Y_Hf–V_O pair at the 180° domain wall lying in the (010) plane of the polar o-phase (Pca2₁) of HfO2, Pbca-like DW, reversed tetragonal mode, in-register polar layers, q = +1, pair at nonpolar parent positions (0, 0, 0) and (0.25, -0.25, -0.25), O site (CN = 3), A_DW = 53 Å² per pair
functional: r2SCAN on r2SCAN+rVV10 geometries
remark: not checked against measurements; uncorrected for its images' field, which can attract the wall
E_bind (defect–wall, positive when attractive): 0.005 eV
magnitude of the defect energy difference between the two domains: 0.235 eV